Formula  Theory  Result
O$_{ads}$ on Pt(111) covered with one monolayer of Zn (strain = -4.5%)  r²SCAN (our DFT code, four layers)  energy of adsorption of oxygen at 1/4 ML surface coverage -2.20 eV; adsorption energy E$_{ads}$ of the O added between 1/4 and 1/2 ML -1.53 eV; adsorption energy of oxygen on increasing the coverage from 1/2 to 1 ML 0.559 eV; ΔWF at 1/4 ML coverage 0.77 eV; perpendicular stretch frequency ν$_{⊥}$ of O adatoms at 1/4 ML 420 cm⁻¹
oxygen on Pt(111), after 30 L of O2 at 400 K  BEEF-vdW (VASP)  adsorption energy of the last O atoms added -0.955 eV; average adsorption energy per O atom -0.951 eV
silicon contacted by amorphous Ti$_{0.50}$Si$_{0.50}$ (wide sample 7) with B in place of Si at site 8 of plane 4 (4 neighboring Si atoms)  r²SCAN (VASP, relaxed)  ΔE$_{seg}$ (bulk reference) -0.402 eV; change in n-type Schottky barrier height 0.371 eV; added volume ΔV from the dopant -12.4 Å3
Be hopping along O-Si⁴⁺-O in amorphous SiO2, model A (around 80: Si-O-Si 138° and 171°)  PET-MAD (a learned potential)  energy of formation relative to the atom in the silicon crystal 0.856 eV; energy difference for the hop (final minus initial) -0.0746 eV